formula, symmetry, system, functional, remark, result
InP (F-43m) with Hg on 1.56% of the In sites (3.1×10²⁰ cm⁻³), -, "periodic array of neutral dopants, at the undoped r2SCAN+rVV10 lattice, no spin-orbit coupling", LAK on r2SCAN geometries, the same calculation in HSE06 missed its lab check, calculated change in the band gap on doping (between the host-like band edges) -0.075 eV
gaseous CoCp(C2Me2), -, name: (2-butyne)(cyclopentadienyl)cobalt, ωB97M-V//ωB97X-D3(BJ), a ground state's spin is unsure; spin-contaminated, change in the cation's energy on relaxing from the neutral's geometry -0.72 eV
amorphous In-Ga-Zn oxide (In:Ga:Zn = 2:1:1), -, "O atom (bonded to 3 In and 1 Ga; 3.45 Å from the defect) at an O vacancy (charge +2; the missing O was bonded to 1 In, 2 Ga and 1 Zn; nearest metals In at 1.9 Å, Ga at 2.2 Å, Zn at 2.2 Å, Ga at 2.3 Å and Zn at 2.9 Å)", LAK on r2SCAN geometries, such values missed their lab check; a learned potential made the glass, quadrupole coupling C_Q of ¹⁷O -1.97 MHz
the reaction (CH3)3CNH2* → (CH3)3CNH* + H* on Mo(110) precovered with 2.7 CH2CHCH2 per nm², -, 1.12 nm² cell, rev-vdW-DF2, "this method missed its lab check on clean surfaces' barriers; the barrier may be too high, as the path starts above the reactants' lowest state; any barrier to entering the layer is left out", energy of the transition state relative to the gas-phase reactant -0.03 eV
Ni, Fm-3m, "in tension along [111], other stresses relaxed", RPBE, past the first instability in PBEsol, true tensile stress (at 15% tensile strain) 27.3 GPa; true tensile stress (at 17.5% tensile strain) 29.0 GPa; true tensile stress (at 20% tensile strain) 30.1 GPa; true tensile stress (at 22.5% tensile strain) 30.7 GPa; true tensile stress (at 25% tensile strain) 30.8 GPa; true tensile stress (at 27.5% tensile strain) 30.6 GPa
(0001)-oriented β-Si3N4 with 6.0 OH and 6.0 NH surface species per nm², -, "band of the N-H stretch of weakly hydrogen-bonded NH bonded to two Si (one mode per cell) at the reacting site after the step O-H* + HfCl4 → O-HfCl3* + HCl, 1.5 nm² cell", PBEsol, "not checked against measurements; the product may have lower forms; rough, from few k-points", "infrared intensity (per cell, summed over both in-plane directions) 50 km/mol"
amorphous InGaZnO4 generated with a cooling rate of 270 K/ps, -, "Zn atom (bonded to 4 O; 3.75 Å from the defect) at interstitial H (charge -1; as a hydroxyl; nearest metals Zn at 2.3 Å, Zn at 2.4 Å, In at 3.0 Å, Ga at 3.0 Å and In at 3.0 Å)", LAK on r2SCAN geometries, "such values missed their lab check; a learned potential made the glass; metals trap two of the electrons, and in HSE06 such forms are almost never as stable as charge +1", quadrupole coupling C_Q of ⁶⁷Zn -34.1 MHz
InP, -, "H at an interstitial site adjacent to a Be atom occupying an In lattice site, charge 0, atom: Be with 3 P at 2.15 Å, part of the defect", r2SCAN ΔSCF, "such values missed their lab check, which had only other elements; one k-point can split like atoms by about 0.3 eV; functionals differ on Be's initial-state shifts", initial-state part of the Be 1s shift (relative to Be on In's site at charge -1) 0.47 eV; final-state (screening) part of the Be 1s shift (relative to Be on In's site at charge -1) 0.18 eV
MgAl2O4 spinel, Fd-3m, "W at an interstitial site, with the pure elements as reservoirs", HSE06, a lower state may be missing; the guest may have taken a host atom's site; a hybrid suits this metal reservoir poorly; not checked against measurements, formation energy with Fermi level at valence band top (charge +5) -7.49 eV
CH3 on Al-terminated Al3Ti(110) with 6.4 I atoms per nm² preadsorbed, -, 1.4 nm² cell, rev-vdW-DF2, this method missed its lab check on clean surfaces; an adsorbed state may be short-lived; the layer has a lower arrangement that the search missed, adsorption energy (negative if bound) -1.20 eV
F_S defect in freestanding single-layer 2H-MoS2 at +2% biaxial strain, -, -, r2SCAN+rVV10, not checked against measurements, formation energy when neutral (from F2 gas and α-S) -0.59 eV
"a-SiO2 (1 OH per 6 Si, Si36O75H6 supercell)", -, "reaction Si-OH + CH3OH → Si-OCH3 + H2O of one molecule with one Si-OH bond, at one 1.61 Å bond picked for a low transition state, with the attacked Si bonded to 4 O, and the leaving O to 1 H and 1 Si at an angle of 120° to the bond", PBE0-D3(BJ) on r2SCAN+rVV10 geometries, not checked against measurements; the glass is a bond-switching model, energy of the molecule beside the bond before it reacts (relative to the free gas and the empty glass) -0.34 eV
m-HfO2, -, "W atom occupying a Hf lattice site adjacent to a Sr atom occupying a Hf lattice site, charge 0, atom: W with 7 O at 1.83 to 2.25 Å, part of the defect", HSE06 ΔSCF on r2SCAN geometries, "such values missed their lab check, which had only other elements", core-level W 4f binding-energy shift (relative to W on Hf's site at charge +2) -0.59 eV
Ge dangling bond with three O back-bonds plus an added Cl atom near the interface between GeO2 and Ge(001), -, 3.6 Å into the amorphous GeO2 from interface 2, HSE06, "one site in one model; a nearby site is lower; a lower state of another sort isn't counted; the site was built around H, so may be tight; a lower structure may be missing; not checked against measurements", "passivation reaction energy (negative if exothermic) exchanging atoms with Cl2 molecules (Fermi level at mid-gap of Ge) -2.06 eV; passivation reaction energy (negative if exothermic) from HCl, releasing 1/2 H2 (Fermi level at mid-gap of Ge) -1.08 eV"
a-InGaZnO (In:Ga:Zn = 1:4:1), -, "O atom (of a hydroxyl; neighbours Ga at 1.87 Å (which has 4 O), In at 2.24 Å (6 O), Zn at 2.49 Å (4 O); H at 0.973 Å; 0.97 Å from the defect) at interstitial H (charge +1; as a hydroxyl; nearest metals Ga at 2.3 Å, Ga at 2.6 Å, In at 2.7 Å, Zn at 3.0 Å and Ga at 3.2 Å)", r2SCAN with half a core hole, such values missed their lab check; a learned potential made the glass, shift of the onset of the O K-edge absorption (relative to the same atom without the defect) 2.39 eV; shift of the centroid of the O K-edge absorption (relative to the same atom without the defect) 1.43 eV
ZnF2(110) with one added ZnF2 unit, -, "ligand transfer F* + AlCl(CH3)2 → Cl* + AlF(CH3)2, which hands Cl to the added Zn atom (originally bonded to 5 F), 1.65 nm² cell", rev-vdW-DF2//r2SCAN+rVV10, not checked against measurements, "adsorption energy before reaction (negative if bound) -2.15 eV; reaction energy (from the separated reactants to the adsorbed products, before desorption) -2.28 eV; reaction energy (from the separated reactants to the separated products, in the surface's lowest form found) -0.67 eV"
bare Rh(111) substrate, -, "ordered monolayer of the phosphonic acid C8H19O3P (R-PO(OH)2 → RPO3* + H2, R = octyl)", BEEF-vdW on rev-vdW-DF2 geometries, "not checked against measurements; a small difference, which magnifies errors", "reaction energy per added molecule (on going from 3.22 to 4.02 per nm², negative if favourable) -0.6 eV; reaction energy per added molecule (on going from 4.02 to 4.60 per nm², negative if favourable) 0.5 eV"
amorphous SiOₓ (x = 1.5) containing one interstitial Ni atom, -, "charge 0, mean over cells' lowest sites", r²SCAN, the glass is a bond-switching model, net spin moment 0.0 μB
ordered In0.125Al0.875N, Cm, "Pt atom occupying an Al lattice site, an ordered alloy, on the 2a site with 4 N neighbours at a mean 1.91 Å", r2SCAN with HSE06 band edges, -, highest stable charge 2 e; lowest stable charge -3 e
reaction SiCH3* → CH3* + Si* on Si-terminated NbSi2(10-12) precovered with 9.8 C per nm², -, 1.53 nm² cell, rev-vdW-DF2, "this method missed its lab check on clean surfaces' barriers; the layer has a lower arrangement that the search missed; the surface itself rearranges; counts from the reactant's rearranged layer; the top may be too high, as its layer is in a higher form than the reactant's; the search may have missed a lower arrangement of the layer; may include a further rebuilding of the surface; the layer is metastable", "energy of the transition state less that on the clean surface, both relative to the gas 1.56 eV"
HfB2, P6/mmm, "AlB2-type structure, in tension along [10-10], other stresses relaxed", r²SCAN, -, "transverse strain (perpendicular to the load and to [-12-10], at 12.5% tensile strain) -3.5 %; transverse strain (perpendicular to the load and to [-12-10], at 13.8% tensile strain) -4.0 %; transverse strain (perpendicular to the load and to [-12-10], at 15% tensile strain) -4.4 %"
CH3CH2OH* dissociation to CH3CH2O* + H* on Cl/Ru(0001) with 5.9 Cl atoms/nm², -, 1.02 nm² cell, rev-vdW-DF2, this method missed its lab check on clean surfaces' barriers, "activation barrier from the adsorbed reactant 0.94 eV; reverse activation barrier from the separately adsorbed products 0.91 eV; energy of the transition state less that on the clean surface, both relative to the gas 0.08 eV"
AlN (P63mc) with Sn on 2.78% of the Al sites (1.3×10²¹ cm⁻³), -, "periodic array of neutral dopants, at the undoped r2SCAN lattice, no spin-orbit coupling", TASK on r2SCAN geometries, not checked against measurements; the conduction band edge is ill-defined, shift on doping of the lowest level into which the conduction band edge splits (minority spin) -1.123 eV; spectral weight of the lowest level into which the conduction band edge splits (minority spin) 38 %; shift on doping of the second-lowest level into which the conduction band edge splits (minority spin) 0.380 eV; spectral weight of the second-lowest level into which the conduction band edge splits (minority spin) 60 %
α-quartz SiO2(0001) with 9.7 geminal silanols per nm², -, "ordered monolayer of the silanetriol C7H10O3Si (O-H* + R-Si(OH)3 → O-Si(OH)2R* + H2O, R = benzyl), 3.25 molecules per nm², 2 per cell", BEEF-vdW on rev-vdW-DF2 geometries, this kind of calculation missed its lab check; such changes were mostly too negative; the silanes aren't cross-linked, "change in work function on coating (the step in the vacuum level, with no band bending) -0.62 eV"
gas-phase protolysis Cu(dmap)2 + CH3OH → Cu(CH3O)(dmap) + Hdmap, -, "Hdmap: 1-dimethylamino-2-propanol, dmap: 1-dimethylamino-2-propoxide", transition-state theory with Eckart tunneling on PBE0-D3(BJ)//ωB97X-D3(BJ), "the same calculation in ωB97M-V missed its lab check on rates; in ωB97M-V at 300 °C it's limited by the products' separation, so only an upper bound; overstated, as the saddle lies below the reactants", "log10 of the rate constant in cm³ molecule⁻¹ s⁻¹ (100 °C, high-pressure limit) -18.7; log10 of the rate constant in cm³ molecule⁻¹ s⁻¹ (200 °C, high-pressure limit) -16.2; log10 of the rate constant in cm³ molecule⁻¹ s⁻¹ (300 °C, high-pressure limit) -14.9; log10 of the rate constant in cm³ molecule⁻¹ s⁻¹ (400 °C, high-pressure limit) -14.7"
"a-SiC:H (42 at.% H, Si40C44H60)", -, "reaction Si-C + HCl → Si-Cl + H-C of one molecule with one Si-C bond, at one 1.88 Å bond picked as typical, with the attacked Si bonded to 4 C, and the leaving C to 2 H and 2 Si at angles of 107°, 108° and 111° to the bond", r2SCAN+rVV10, the glass is a bond-switching model, zero-point correction to the energy of the molecule beside the bond before it reacts (relative to the free gas and the empty glass) 0.05 eV; zero-point correction to the transition-state energy (relative to the free gas and the empty glass) 0.13 eV; zero-point correction to the reaction energy (from the free gas and the empty glass) 0.19 eV
an N dangling bond (backed by three Si) with added F near the interface of Si3N4 on Si(111), -, 5.1 Å into the amorphous Si3N4 from interface 1, HISS, "one site in one model; the site was built around H, so may be tight; a lower structure may be missing; not checked against measurements", binding energy (positive if bound) relative to a free F atom (Fermi level at the VBM of Si) 0.75 eV; binding energy (positive if bound) relative to a free F atom (Fermi level at mid-gap of Si) 0.05 eV; binding energy (positive if bound) relative to a free F atom (Fermi level at the CBM of Si) -0.65 eV
gas-phase reaction between GeCl2 and SiCl3 yielding GeCl and SiCl4 by abstraction, -, -, ωB97X-D3(BJ), -, reaction entropy at 298 K and 1 bar -38.0 J/(mol K); zero-point contribution to the reaction enthalpy 2.8 kJ/mol
gaseous AsH2(NHMe), -, name: (methylamino)arsine, G0W0@ωB97X-D3(BJ)//ωB97X-D3(BJ), not checked against measurements, "binding energy of occupied level 9 (counted from the highest, with levels of like energy grouped) 22.0 eV; binding energy of occupied level 10 (counted from the highest, with levels of like energy grouped) 27.5 eV"
amorphous In-Ga mixed oxide with a molar In-to-Ga ratio of 1:1, -, "O atom (bonded to 1 In and 2 Ga; 2.54 Å from the defect) at an O vacancy (charge 0; the missing O was bonded to 3 In and 1 Ga; nearest metals In at 1.7 Å, In at 2.0 Å, In at 2.4 Å, Ga at 2.4 Å and Ga at 3.4 Å)", r²SCAN, such values missed their lab check; a learned potential made the glass, quadrupole coupling C_Q of ¹⁷O 6.32 MHz; field-gradient asymmetry η 0.51
SiH4 adsorbate on CoSi2(111) (Si termination) precovered with diisopropylacetamidinate at 1.3 nm⁻², -, "1.49 nm² cell, iPr-amd: N,N'-diisopropylacetamidinate", rev-vdW-DF2, this method missed its lab check on clean surfaces; the clean surface's cell may differ in width, change in adsorption energy from the clean surface (positive if weaker) -0.03 eV
GaN, -, "Fe atom occupying a Ga lattice site adjacent to an As atom occupying a N lattice site, charge 0, spin 5/2, about C3v symmetry, nucleus: N with 3 Ga at 1.94 Å and 1 Fe at 1.95 Å, 1.95 Å from the atom with the most spin, mean of 3 alike", r2SCAN on HSE06 geometries, -, quadrupole coupling eQVzz/h of ¹⁴N -1.22 MHz; net spin on the atom (in its Voronoi cell) 0.182 electrons